Calculated properties

Crystal & System & Method & Remark & E_bind (> 0 if bound) relative to interstitial H 5.0 Å into amorphous InGaZnO4, E_F at mid-gap (a-InGaZnO4) [eV] \\
\hline
an O vacancy with added H near the interface of amorphous SiO2 on amorphous InGaZnO4 (model 2) & 1.3 Å into the amorphous InGaZnO4 from interface 2 & r2SCAN & one site in one model; a lower structure may be missing; the passivant doesn't stay bonded at the defect; binding against interstitial H probably comes from the glass's unlike sites, not an attraction; its depth differs with its charge; not checked against measurements & 0.86 \\